Formula	Symmetry	Case	Method	Remark	Result
cubic Y2O3	Ia-3	interstitial Ni	r2SCAN meta-GGA	may be far off, from a poor partition	Bader charge on Ni for defect charge state q = -2 -0.36 e
ordered In0.25Al0.75As	P-43m, #215	nickel replacing aluminum, an ordered alloy	r2SCAN meta-GGA	this charge state isn't settled	Bader charge on Ni for defect charge state q = +1 0.33 e
InAlP2	P-4m2	Ni on In's site	r2SCAN meta-GGA	this charge state isn't settled	Bader charge on Ni for defect charge state q = +1 0.40 e; Bader charge on Ni for defect charge state q = 0 0.48 e